Calculated properties

1. shorted capacitor of tetragonal (P42/nmc) HfO2 (100) between O-ended RuO2(100) electrodes, 8 cation planes thick, clamped to the polar phase's lattice, pseudocubic indices, fourfold axis in the plane along the polar phase's long axis, rutile RuO2 strained to fit the film, abrupt single-domain model: PBEsol on r2SCAN+rVV10 geometries (remark: not checked against measurements; the film's middle turned polar; an electrode reconstructed; an energy is sensitive to spin; an electrode reconstructed in the reference capacitor) relative energy (same capacitor with a polar film = 0) -43 meV per formula unit
2. (100)-oriented t-HfO2 (P42/nmc) between two rhodium (110) electrodes shorted together, single-domain abrupt model, 8 cation planes, clamped to the polar phase's lattice, pseudocubic indices, fourfold axis in-plane along the polar phase's long axis, fcc Rh strained to the film: PBEsol on r2SCAN+rVV10 geometries (remark: not checked against measurements) relative energy (same capacitor with a polar film = 0) 74 meV per formula unit, ΔE_interfaces+field relative to the polar capacitor -0.08 J/m^2
3. (001) slab of Hf0.5Zr0.5O2 in the monoclinic P21/c phase between shorted Rh(110) capacitor plates, 8 cation planes thick, ordered alloy, clamped to the polar phase's lattice, twofold axis a along the polar phase's long axis, fcc Rh strained to fit the film, abrupt single-domain model: r2SCAN+rVV10 (remark: not checked against measurements) relative energy (same capacitor with a polar film = 0) -31 meV per formula unit, ΔE_interfaces+field relative to the polar capacitor 0.03 J/m^2